Relaxed structures from a DFT study of CHCCHCCF2 adsorbed on Al/Cu-terminated θ-CuAl2(101)

They can include metastable forms and reference structures, such as a clean host or a free molecule. Learned potentials proposed many of the starting structures, and made any amorphous part.

A slab (Al48C5Cu24F2H2), relaxed in rev-vdW-DF2 with the first 30 atoms held:
81
Lattice="12.0884 0 0 -3.0221 11.6434 0 0 0 22.5" pbc="T T F"
Al 3.979 2.763 6
Al 10.023 2.763 6
Al 0.957 6.644 6
Al 7.001 6.644 6
Al -2.065 10.525 6
Al 3.979 10.525 6
Cu 0 1.254 6.348
Cu 6.044 1.254 6.348
Cu 3.022 5.135 6.348
Cu 9.066 5.135 6.348
Cu 0 9.016 6.348
Cu 6.044 9.016 6.348
Al 0.957 3.626 6.696
Al 7.001 3.626 6.696
Al 3.979 7.507 6.696
Al 10.023 7.507 6.696
Al 0.957 11.388 6.696
Al 7.001 11.388 6.696
Al 2.065 1.235 7.896
Al 8.11 1.235 7.896
Al -0.957 5.116 7.896
Al 5.088 5.116 7.896
Al 2.065 8.997 7.896
Al 8.11 8.997 7.896
Cu 3.022 3.607 8.244
Cu 9.066 3.607 8.244
Cu 0 7.488 8.244
Cu 6.044 7.488 8.244
Cu 3.022 11.369 8.244
Cu 9.066 11.369 8.244
Al 5.061 2.074 8.579
Al 11.102 2.073 8.586
Al 2.08 5.968 8.628
Al 8.071 5.959 8.586
Al -0.992 9.829 8.612
Al 5.058 9.841 8.599
Al 7.022 3.539 9.697
Al 0.951 3.567 9.749
Al 7.014 11.334 9.743
Al 0.934 11.356 9.711
Al 10.021 7.437 9.75
Al 3.997 7.499 9.799
Cu 2.985 2.049 10.121
Cu 9.041 2.019 10.14
Cu -0.023 5.922 10.132
Cu 9.02 9.794 10.148
Cu 6.014 5.927 10.171
Cu 2.982 9.821 10.154
Al 7.005 0.446 10.543
Al 0.919 0.516 10.489
Al 3.99 4.349 10.505
Al 10.035 4.353 10.493
Al 0.921 8.294 10.508
Al 6.918 8.284 10.552
Al 2.014 5.833 11.636
Al 8.088 5.864 11.567
Al 4.998 1.942 11.663
Al 11.067 2.002 11.666
Al -1.011 9.807 11.668
Al 4.995 9.753 11.804
Cu 6.08 4.205 11.919
Cu 9.097 0.412 12.031
Cu 2.941 0.47 12.001
Cu -0.003 4.315 12.028
Cu 2.907 8.123 12.028
Cu 9.079 8.183 12.02
Al 7.712 2.468 12.341
Al 1.639 2.551 12.339
Al -1.372 6.394 12.334
Al 4.777 6.436 12.3
Al 7.715 10.285 12.341
Al 1.782 10.637 12.273
C 3.88 9.034 13.559
C 2.623 9.603 13.709
C 5.445 7.207 14.041
C 4.816 8.439 14.4
H 2.073 9.358 14.632
F 6.924 5.474 14.733
C 6.322 6.645 14.903
H 5.065 8.937 15.347
F 6.7 7.157 16.073

A slab (Al48C5Cu24F2H2), relaxed in rev-vdW-DF2 with the first 30 atoms held:
81
Lattice="12.0884 0 0 -3.0221 11.6434 0 0 0 22.5" pbc="T T F"
Al 3.979 2.763 6
Al 10.023 2.763 6
Al 0.957 6.644 6
Al 7.001 6.644 6
Al -2.065 10.525 6
Al 3.979 10.525 6
Cu 0 1.254 6.348
Cu 6.044 1.254 6.348
Cu 3.022 5.135 6.348
Cu 9.066 5.135 6.348
Cu 0 9.016 6.348
Cu 6.044 9.016 6.348
Al 0.957 3.626 6.696
Al 7.001 3.626 6.696
Al 3.979 7.507 6.696
Al 10.023 7.507 6.696
Al 0.957 11.388 6.696
Al 7.001 11.388 6.696
Al 2.065 1.235 7.896
Al 8.11 1.235 7.896
Al -0.957 5.116 7.896
Al 5.088 5.116 7.896
Al 2.065 8.997 7.896
Al 8.11 8.997 7.896
Cu 3.022 3.607 8.244
Cu 9.066 3.607 8.244
Cu 0 7.488 8.244
Cu 6.044 7.488 8.244
Cu 3.022 11.369 8.244
Cu 9.066 11.369 8.244
Al 5.083 2.081 8.6
Al 11.092 2.069 8.582
Al 2.048 5.966 8.588
Al 8.084 5.954 8.588
Al -0.97 9.84 8.586
Al 5.019 9.837 8.575
Al 0.954 3.586 9.716
Al 10.012 7.438 9.728
Al 0.923 11.34 9.727
Al 7.008 11.316 9.739
Al 7.017 3.574 9.768
Al 3.977 7.444 9.798
Cu 9.031 2.03 10.149
Cu 3.002 2.058 10.113
Cu 6.02 5.92 10.156
Cu -0.02 5.958 10.164
Cu 2.924 9.772 10.201
Cu 9.101 9.814 10.161
Al 10.045 4.328 10.449
Al 6.986 0.504 10.485
Al 0.927 0.582 10.462
Al 4.019 4.365 10.461
Al 7.093 8.204 10.526
Al 0.863 8.314 10.629
Al 5.113 9.759 11.474
Al 2.026 5.764 11.604
Al 4.99 2.037 11.721
Al 11.056 1.98 11.672
Al 8.02 5.839 11.664
Cu 9.07 0.422 12.023
Cu 2.964 0.53 12.013
Cu 0.005 4.273 12
Cu 6.071 4.258 12.037
Al -1.181 10.019 11.954
Cu 3.078 8.092 12.116
Cu 9.117 8.209 12.07
Al 2.045 10.998 12.241
Al 1.655 2.565 12.345
Al -1.456 6.21 12.273
Al 7.701 10.31 12.341
Al 7.734 2.513 12.373
Al 4.678 6.275 12.388
C 0.103 8.565 12.651
C -1.179 8.057 13.11
C 1.221 8.53 13.53
C 2.25 9.551 13.596
H -1.293 8.039 14.206
H 1.14 7.836 14.381
C 3.17 9.518 14.595
F 4.087 10.457 14.797
F 3.265 8.592 15.545

A slab (Al48C5Cu24F2H2), relaxed in rev-vdW-DF2 with the first 30 atoms held:
81
Lattice="12.0884 0 0 -3.0221 11.6434 0 0 0 22.5" pbc="T T F"
Al 3.979 2.763 6
Al 10.023 2.763 6
Al 0.957 6.644 6
Al 7.001 6.644 6
Al -2.065 10.525 6
Al 3.979 10.525 6
Cu 0 1.254 6.348
Cu 6.044 1.254 6.348
Cu 3.022 5.135 6.348
Cu 9.066 5.135 6.348
Cu 0 9.016 6.348
Cu 6.044 9.016 6.348
Al 0.957 3.626 6.696
Al 7.001 3.626 6.696
Al 3.979 7.507 6.696
Al 10.023 7.507 6.696
Al 0.957 11.388 6.696
Al 7.001 11.388 6.696
Al 2.065 1.235 7.896
Al 8.11 1.235 7.896
Al -0.957 5.116 7.896
Al 5.088 5.116 7.896
Al 2.065 8.997 7.896
Al 8.11 8.997 7.896
Cu 3.022 3.607 8.244
Cu 9.066 3.607 8.244
Cu 0 7.488 8.244
Cu 6.044 7.488 8.244
Cu 3.022 11.369 8.244
Cu 9.066 11.369 8.244
Al 5.055 2.067 8.576
Al 11.104 2.081 8.585
Al 2.061 5.971 8.622
Al 8.06 5.954 8.582
Al -0.977 9.832 8.619
Al 5.064 9.848 8.589
Al 7.016 3.538 9.689
Al 0.953 11.348 9.742
Al 7.016 11.342 9.729
Al 0.946 3.562 9.761
Al 10.006 7.431 9.753
Al 4.013 7.498 9.774
Cu 2.977 2.023 10.138
Cu 9.043 2.042 10.134
Cu -0.081 5.901 10.136
Cu 9.034 9.798 10.135
Cu 6.071 5.91 10.207
Cu 2.981 9.821 10.153
Al 7.026 0.442 10.521
Al 0.941 0.494 10.493
Al 3.991 4.293 10.466
Al 0.902 8.289 10.476
Al 9.8 4.452 10.598
Al 6.964 8.237 10.563
Al 11.067 1.998 11.625
Al 1.917 5.815 11.638
Al 5.01 1.881 11.671
Al -1.004 9.799 11.709
Al 5.023 9.777 11.725
Cu 6.039 4.124 11.903
Cu 2.975 0.434 12.036
Cu 9.116 0.427 12.011
Cu -0.076 4.297 12.02
Cu 2.86 8.106 11.99
Cu 9.104 8.225 12.019
Al 4.553 6.281 12.193
Al 1.604 2.522 12.349
Al 7.786 6.039 12.289
Al 7.733 10.309 12.313
Al 7.739 2.472 12.352
Al -1.444 6.383 12.356
Al 1.798 10.529 12.361
C 4.114 9.046 13.417
C 5.498 7.029 13.749
C 2.834 9.472 13.725
C 6.743 6.329 14.136
C 5.112 8.271 14.161
F 6.46 5.082 14.73
H 2.392 9.196 14.696
H 5.659 8.795 14.96
F 7.484 7.018 15.09

A slab (Al48C5Cu24F2H2), relaxed in rev-vdW-DF2 with the first 30 atoms held:
81
Lattice="12.0884 0 0 -3.0221 11.6434 0 0 0 22.5" pbc="T T F"
Al 3.979 2.763 6
Al 10.023 2.763 6
Al 0.957 6.644 6
Al 7.001 6.644 6
Al -2.065 10.525 6
Al 3.979 10.525 6
Cu 0 1.254 6.348
Cu 6.044 1.254 6.348
Cu 3.022 5.135 6.348
Cu 9.066 5.135 6.348
Cu 0 9.016 6.348
Cu 6.044 9.016 6.348
Al 0.957 3.626 6.696
Al 7.001 3.626 6.696
Al 3.979 7.507 6.696
Al 10.023 7.507 6.696
Al 0.957 11.388 6.696
Al 7.001 11.388 6.696
Al 2.065 1.235 7.896
Al 8.11 1.235 7.896
Al -0.957 5.116 7.896
Al 5.088 5.116 7.896
Al 2.065 8.997 7.896
Al 8.11 8.997 7.896
Cu 3.022 3.607 8.244
Cu 9.066 3.607 8.244
Cu 0 7.488 8.244
Cu 6.044 7.488 8.244
Cu 3.022 11.369 8.244
Cu 9.066 11.369 8.244
Al 5.065 2.079 8.576
Al 11.137 2.084 8.59
Al 2.049 5.957 8.573
Al 8.094 5.968 8.587
Al -0.978 9.85 8.577
Al 5.076 9.836 8.613
Al 0.972 3.579 9.729
Al 7.011 3.566 9.742
Al 4.002 7.423 9.741
Al 7.006 11.348 9.715
Al 10.02 7.447 9.778
Al 0.957 11.322 9.81
Cu 9.076 2.048 10.138
Cu -0.008 5.913 10.138
Cu 6.036 5.918 10.124
Cu 3.009 2.025 10.155
Cu 3.032 9.814 10.173
Cu 9.034 9.81 10.151
Al 0.973 0.499 10.482
Al 7.033 0.499 10.518
Al 3.987 4.385 10.487
Al 10.034 4.386 10.492
Al 1.027 8.198 10.492
Al 7 8.27 10.515
Al -1.019 9.554 11.507
Al 5.116 2.077 11.574
Al 8.056 5.854 11.645
Al 11.11 1.992 11.692
Al 2.031 5.84 11.668
Al 5.081 9.794 11.715
Cu 9.098 0.456 12.023
Cu -0.003 4.31 12.026
Cu 6.091 4.32 12.024
Cu 3.131 8.125 12.001
Cu 3.142 0.597 12.122
Cu 8.997 8.137 12.109
Al 7.765 2.566 12.344
Al 1.733 2.657 12.303
Al 1.786 10.161 12.344
Al 7.86 10.494 12.281
Al -1.365 6.376 12.355
Al 4.727 6.359 12.359
C -0.857 10.316 13.337
C 0.443 10.889 13.597
C 8.872 9.599 13.825
C -1.925 10.186 14.202
F 6.894 8.507 14.613
H 0.692 11.259 14.602
C 8.147 8.939 14.761
H -1.823 10.522 15.246
F 8.564 8.636 15.986
